First-principles data

Formula, Symmetry, Case, Functional, Remark, Energy of formation [eV per atom], measured
Ba2PtPd, P21/m, -, PET-OMat-S (machine-learned potential), -, -0.62, -
La2RhNiB2N2, P-4m2, -, HSE06, -, -1.12, -
orthorhombic Li8O2BrCl3, "Amm2, orthorhombic", -, LDA, -, -2.03, -
Pt2PdTe6, P-31m, -, r²SCAN, -, -0.40, -
orthorhombic Pb2Sb2O4ICl, "Amm2, orthorhombic", -, MACE-MPA-0 (machine-learned potential), -, -1.36, -
OsSbTe, P21/c, -, r²SCAN, -, -0.13, -
monoclinic Hf4SSeTe6, "Pm, monoclinic", -, LDA, doubtful: it includes the strain energy of another functional's geometry, -0.81, -
orthorhombic ordered Zr0.75Ti0.25Se, "Fdd2, orthorhombic", -, r²SCAN, -, -1.38, -
NaLi3Ca4Tl4Sn4, P-43m, -, r2SCAN+D3(BJ)-ATM, -, -0.48, -
Ba4In2TeSe7, P1, -, r²SCAN, -, -1.58, -
Cd3ZnSSe3, Amm2, -, PBEsol, -, -0.57, -
trigonal Cs2PbCl6, "P-3m1, trigonal", -, r2SCAN+D3(BJ), doubtful: it includes the strain energy of another functional's geometry, -1.63, -
monoclinic Ra2Sr4NiPdO10, "C2/m, monoclinic", -, r²SCAN, doubtful: it includes the strain energy of another functional's geometry, -2.28, -
rhombohedral ZnSe, "R3m, rhombohedral", -, HSE06, -, -0.87, ZnSe (F-43m): formation enthalpy -163 kJ/mol (298 K)
Ga4N2PAs, Cm, -, LDA, doubtful: it includes the strain energy of another functional's geometry, -0.32, -
triclinic K2Sb2STe2Se, "P1, triclinic", -, PBEsol, -, -0.56, -
monoclinic La3IrPt, "C2/m, monoclinic", -, optPBE-vdW, doubtful: it includes the strain energy of another functional's geometry, -0.87, -
rhombohedral Mn2Se3, "R-3, rhombohedral", -, optB88-vdW, doubtful: it includes the strain energy of another functional's geometry, -0.43, -
tetragonal Sc3Zr, "P4/mmm, tetragonal", -, vdW-DF2, doubtful: it includes the strain energy of another functional's geometry, 0.03, -
rhombohedral TlAsF6, "R-3, rhombohedral", -, PET-MAD-S 1.6 (machine-learned potential), -, -2.36, -
monoclinic Be2Ge2PAs3, "C2, monoclinic", -, GAM, -, 0.08, -
monoclinic Rb2CdZn2S4, "C2/m, monoclinic", -, r²SCAN, -, -1.11, -
orthorhombic Ga3PAsSb, "Cmc21, orthorhombic", -, r²SCAN, -, -0.36, -
Ga3Al2N2SbP2, Cm, -, PBEsol, -, -0.36, -
orthorhombic Y2ScTi3Pt3, "Amm2, orthorhombic", -, r²SCAN, -, -0.91, -
tetragonal CoPtCu, "I4mm, tetragonal", -, HSE06, doubtful: it includes the strain energy of another functional's geometry, -0.20, -
orthorhombic Ni5Al, "Pmmn, orthorhombic", -, HSE06, doubtful: it includes the strain energy of another functional's geometry, -0.28, -
monoclinic VPtS2Se2, "C2/m, monoclinic", "2D slab, 1L nanosheet", rVV10, -, -0.49, -
cubic Sr4AgAu3Bi4, "P-43m, cubic", -, BLYP, -, -0.79, -
trigonal ZrHf2S6, "P-31m, trigonal", -, HSE06+D3(BJ), doubtful: it includes the strain energy of another functional's geometry, -1.85, -
Ti3RuPd4, P4/mmm, -, PBEsol, -, -0.65, -
orthorhombic Hf3V3Ag4, "Amm2, orthorhombic", -, MACE-MPA-0 (machine-learned potential), -, 0.04, -